First-principles data

With rev-vdW-DF2, we obtain for the band of the antisymmetric Si-H stretch of SiH2 bonded to C and Ge (one mode per cell) at the reacting site after the step SiH3CH3(g) → SiH2CH3* + H* (at neighbouring atoms of two dimers in one row (bare Si and bare Ge)) on clean Si(001)-2×1 (2.4 nm² cell) (remark: the product may have lower forms) an average length of the bonds undergoing the stretching vibration of 1.496 Å. With PBEsol, we obtain for the band of the O-H stretch of OH bonded to three Y (6 modes per cell) on hydroxylated bixbyite Y2O3(111), with 3.1 bridging OH per nm² (1.9 nm² cell) an average length of the bonds undergoing the stretching vibration of 0.971 Å. Calculations on the band of the antisymmetric Si-Cl stretch of Cl bonded to Si (mixed with the skeletal bend at Si bonded to C, two Cl and O; one mode per cell) at the reacting site after the step O-H* + Si(nPr)Cl3 → O-Si(nPr)Cl2* + HCl on amorphous SiO2 with 4.1 OH per nm² (1.5 nm² cell) with rev-vdW-DF2 (remark: one small patch, and a learned potential made the glass; the product may have lower forms) yield an average length of the bonds undergoing the stretching vibration of 2.071 Å. With r2SCAN+rVV10, we obtain for the band of the O-H stretch of hydrogen-bonded OH2 bonded to Al (the 4th highest in wavenumber of 6 such; one mode per cell) on AlN(0001), with OH on three in four of the top Al atoms and H2O on the rest (1.0 nm² cell) (remark: the slab has an unscreened polarization field) an average length of the bonds undergoing the stretching vibration of 1.018 Å and a HB length (H...O) of 1.68 Å. With r2SCAN+rVV10, we obtain for the band of the Si-Si stretch of Si bonded to three C and Si (mixed with the motion of the slab's own bonds; one mode per cell) at the reacting site after the step Si-H* + SiMe3(NMe2) → Si-SiMe3* + HNMe2 on (2×1)-reconstructed Si₀.₅Ge₀.₅(100) surface with each dimer atom capped by a single H (simulation cell of 1.2 nm²) (remark: one random arrangement of the alloy; the product may have lower forms) an average length of the bonds undergoing the stretching vibration of 2.362 Å, a bond-projected interatomic force constant in Cartesian coordinates of 8.3 eV/Å² and a fraction of the band's vibrational character from the assigned motion of 60 %. With r2SCAN+rVV10, we obtain for the band of the N-H stretch of hydrogen-bonded NH2 bonded to Si (one mode per cell) at the reacting site after the step N-H* + Hf(NEtMe)4 → N-Hf(NEtMe)3* + HNEtMe on (0001) face of beta-Si₃N₄ carrying 6.0 NH₂ sites and 6.0 NH sites per nm² (simulation cell of 1.5 nm²) (remark: the product may have lower forms) an average length of the bonds undergoing the stretching vibration of 1.019 Å, a bond-projected interatomic force constant in Cartesian coordinates of 38.5 eV/Å² and a HB length (H...N) of 2.13 Å. With r2SCAN+rVV10, we obtain for the band of the antisymmetric C-H stretch of CH3 bonded to Si (6 modes per cell) at the reacting site after the step O-H* + SiMe3Cl → O-SiMe3* + HCl on hydroxylated m-HfO₂(-111) (2.3 terminal OH and 2.3 μ-OH per nm²) (simulation cell of 1.3 nm²) (remark: the product may have lower forms) an average length of the bonds undergoing the stretching vibration of 1.096 Å and a bond-projected interatomic force constant in Cartesian coordinates of 29.7 eV/Å². Calculations on the band of the antisymmetric Al-F stretch of F bonded to two Al (mixed with the motion of the slab's own bonds; one mode per cell) on F-covered amorphous Al₂O₃ (7.2 F nm⁻²) (simulation cell of 1.1 nm²) with rev-vdW-DF2 (remark: one small patch, and a learned potential made the glass) yield an average length of the bonds undergoing the stretching vibration of 1.800 Å. With r2SCAN+rVV10, we obtain for the band of the Ge-H stretch of GeH bonded to three Ge (2 modes per cell) at the reacting site after the step SiH2Cl2(g) → SiHCl2* + H* (at two bonded surface atoms (bare Ge and bare Ge)) on otherwise hydrogen-covered germanium (110) face (simulation cell of 1.4 nm²) (remark: the product may have lower forms) an average length of the bonds undergoing the stretching vibration of 1.541 Å and a bond-projected interatomic force constant in Cartesian coordinates of 15.0 eV/Å².